Simulation summary

TiO2(B), +2.4% equibiaxial strain in (010); optB88-vdW; elastic strain energy: 12.76 meV atom⁻¹; mean in-plane normal stress in the tension-positive convention: 6.636 GPa
BaAlBO3F2 (space group P-62c), [0001] axis strained by +1.5%, remaining dimensions unchanged; DFT (PBEsol); elastic strain energy: -0.035 meV atom⁻¹; uniaxial stress (+ tensile, − compressive): 1.407 GPa
NiGe2 (space group Cmce), -1% equibiaxial strain in (001); DFT (PBEsol) (remark: doubtful); elastic strain energy: 2.488 meV atom⁻¹
Cd4SSe2Te (space group Pm), (001)-plane biaxial strain: +2%, cell clamped out of plane; DFT (PBEsol) (remark: doubtful: two programs disagree under PBEsol); elastic strain energy: 6.839 meV atom⁻¹
W3MoS2Se6 (space group P3m1), -1.6% equibiaxial strain in (0001); CHGNet 0.3.0+D3(BJ) (machine-learned potential); elastic strain energy: 6.266 meV atom⁻¹; mean in-plane normal stress in the tension-positive convention: -3.114 GPa
LaLuTaNbO8 (space group P2), -2% equibiaxial strain in (010); MACE-MPA-0 (machine-learned potential); elastic strain energy: 9.516 meV atom⁻¹; mean in-plane normal stress in the tension-positive convention: -5.837 GPa
Ge4STe3 (space group Pm), +1.5% equibiaxial strain in (001); rev-vdW-DF2; elastic strain energy: 3.631 meV atom⁻¹; mean in-plane normal stress in the tension-positive convention: 1.411 GPa
monoclinic NaOH, +1.5% equibiaxial strain in (010); DFT (PBEsol); elastic strain energy: 0.644 meV atom⁻¹; mean in-plane normal stress in the tension-positive convention: 0.980 GPa